Computed values

CuMn2O4 (I41/amd), along: 1 1 0
functional: r2SCAN
peak tensile stress σ_max of the ideal crystal: 14.1 GPa
critical tensile strain εc at peak stress: 16 %

LiMn2O4 (I41/amd), along: 1 1 0
functional: r2SCAN
peak tensile stress σ_max of the ideal crystal: 23.8 GPa
critical tensile strain εc at peak stress: 28 %